r²SCAN run on hexagonal GaN, silicon–vacancy complex (Si(Ga)–V(Ga)), charge -2, C1 symmetry, local vibrational mode: the 4th highest of 6 found about its light atoms, in a phonon gap (remark: the defect has a further local mode, which wasn't calculated) finished: angle of the motion from the c axis (for the defect's Si) = 78 degrees